Computed values

1. HgAg2SiSe2S2 (Fmm2): r2SCAN meta-GGA (remark: without LO-TO splitting) highest zone-center phonon frequency 480 cm-1
2. KCN7 (P21/c): r2SCAN meta-GGA (remark: without LO-TO splitting) highest zone-center phonon frequency 2257 cm-1
3. SiS (Cmc21): r2SCAN+rVV10 (remark: without LO-TO splitting) highest zone-center phonon frequency 596 cm-1
4. LaRbSe2 (R-3m): r2SCAN+rVV10 (remark: without LO-TO splitting) highest zone-center phonon frequency 167 cm-1
5. CdBeTe2 (Pmn21): r2SCAN+rVV10 (remark: without LO-TO splitting) highest zone-center phonon frequency 469 cm-1
6. Ta2ZnO6 (C2/m): r2SCAN meta-GGA (remark: has imaginary modes; without LO-TO splitting) highest zone-center phonon frequency 875 cm-1
7. Na2BaCuV2O8 (C2/c): r2SCAN meta-GGA (remark: without LO-TO splitting) highest zone-center phonon frequency 938 cm-1
8. Sm4O4Se3 (Amm2): r2SCAN meta-GGA (remark: without LO-TO splitting) highest zone-center phonon frequency 514 cm-1